[HSE06] tetragonal ordered Hg0.5Zn0.5Te in I-42d: calculated smallest valence-to-conduction band separation at the same k-point = 0.96 eV, mass density = 6.78 g/cm^3, ΔE vs. competing phases = 4 meV atom⁻¹
[HSE06] cubic Lu2Sn2O7 in Fd-3m: calculated smallest valence-to-conduction band separation at the same k-point = 4.42 eV, calculated Eg (with SOC) = 4.40 eV
[HSE06] rhombohedral Li3Ag3PbBr8 in R-3m: calculated smallest valence-to-conduction band separation at the same k-point = 3.82 eV
[HSE06] AlGeO3 in P-31m: calculated smallest valence-to-conduction band separation at the same k-point = 5.04 eV, calculated Eg (with SOC) = 5.04 eV